{"formula": "tetragonal mercury lead sulfide (HgPbS2)", "sg": "P4/mmm, No. 123", "xc": "DFT-PBEsol", "c13 [GPa]": 37.87, "c33 [GPa]": 126.0, "c44 [GPa]": 17.37, "Poisson's ratio (Voigt–Reuss–Hill average)": 0.332, "longitudinal wave velocity of the polycrystalline aggregate [km/s]": 3.419, "polycrystalline transverse sound velocity [km/s]": 1.716}
{"formula": "tetragonal scandium silver copper chloride (Sc2AgCuCl8)", "sg": "P-4, No. 81", "xc": "DFT-PBEsol", "formation energy [eV/atom]": -1.51}
{"formula": "orthorhombic CsInOS", "sg": "Pmm2, No. 25", "case": "pressurized to 4.5 GPa", "xc": "DFT-PBE", "average volume per atom [Å³/atom]": 25.3}
{"formula": "Hf3As4", "sg": "I-43d", "xc": "MS2", "D(E) averaged from about 0.4 eV below to about 0.4 eV above EF [states/eV per atom]": 0.188}
{"formula": "orthorhombic barium titanium lead oxide (Ba2TiPbO6)", "sg": "Amm2, No. 38", "case": "(001)-plane biaxial strain: +1.5%", "xc": "DFT (r2SCAN)", "average volume per atom [Å³/atom]": 14.9}
{"formula": "monoclinic gallium aluminum phosphide (GaAlP2)", "sg": "Cm, No. 8", "xc": "DFT (r2SCAN)", "average volume per atom [Å³/atom]": 20.4}
{"formula": "tetragonal Al2NP", "sg": "P-4m2, No. 115", "xc": "DFT-PBE", "lowest q = 0 optical phonon frequency ν_opt (minus sign if imaginary) [1/cm]": 117.0, "one-third of the trace of the high-frequency dielectric tensor": 7.497, "mean long-wavelength refractive index": 2.738}
{"formula": "cubic tungsten monophosphide", "sg": "Fm-3m, No. 225", "xc": "PET-OMat-S (machine-learned potential)", "total energy with respect to the WC structure type [meV per atom]": 768.8}